FeCoPd (space group P3m1, No. 156) by PBEsol → net magnetic moment μ 1.6 μ_B/atom
TaS2 (tantalum disulfide) (space group R-3m, No. 166), sheet, 5 layers by PBE+D3(BJ) → Fermi-level density of states 0.484 states/eV per atom
HfZrS2Te2 (space group P3m1, No. 156), iodine substituting for tellurium (next to 3 Hf), 12.5% I by PBE+D3(BJ) (remark: doubtful) → DOS near EF (about ±0.4 eV) 0.284 states/eV per atom
ZnSiO3 (zinc metasilicate) (space group R32, No. 155), neutral zinc vacancy, 40-atom cell by PBEsol → average outward displacement of the defect's nearest neighbors 0.044 Å, displacement d_max of the most displaced host atom 0.347 Å
cubic lanthanum oxyfluoride(110) surface (space group F-43m, No. 216), 10.2 Å film by SCAN → VBM depth below vacuum 4.9 eV
GeSe (germanium selenide), sheet by vdW-DF-cx → VBM depth below vacuum 4.7 eV
InGaAsSb(11-20) surface (space group R3m, No. 160), 4.4 Å film by PBE → electron affinity 3.8 eV
ZrSiC2(11-20) surface (space group P3m1, No. 156), 8.2 Å film by PBEsol (remark: doubtful: the cells may differ in a second way, such as a distortion that only some of them made, so their differences needn't come from the stated change) → VBM depth below vacuum 3.6 eV
Ni2In3, (0001) film, about 11 Å thick, with Al for the outermost In by rVV10 (remark: doubtful) → DOS near EF (about ±0.2 eV) 0.383 states/eV per atom
Al4Ga2Se3S3, sheet by PBE → average nearest-neighbor distance 2.391 Å, z_max − z_min of the atomic positions 4.775 Å, a-axis lattice constant 6.404 Å, mean nearest-neighbour (NN) distance of aluminum for a coordination number of 4 2.427 Å, mean nearest-neighbour (NN) distance of gallium for a coordination number of 4 2.481 Å
CaPbMg4S6O24 (space group P-3, No. 147) by LAK → conduction-band effective mass 3.41 m_0
Ta2Si (space group I4/mcm), (101) surface, 5.8 Å film by MACE-MPA-0 (machine-learned potential) → γ_surf 2.6 J m⁻²
alpha-cristobalite germanium dioxide(001) surface, 9.0 Å film by PBE → VBM depth below vacuum 8.1 eV
ScTaGaAl (space group Pmm2, No. 25) by MACE-MPA-0 (machine-learned potential) → bulk modulus K 121 GPa
In2GaAl2P5(11-20) surface (space group R3m, No. 160), 8.0 Å film by revPBE+D3(BJ) → VBM depth below vacuum 5.6 eV
RuPdSi4(11-20) surface (space group R-3m, No. 166), 4.0 Å film by PBE → DOS near EF (about ±0.2 eV) 0.311 states/eV per atom